DFT results

With MS0, we obtain for BaLa2Se3 [P-3m1, #164] a DOS within ~0.2 eV of EF of 0.400 states/eV per atom.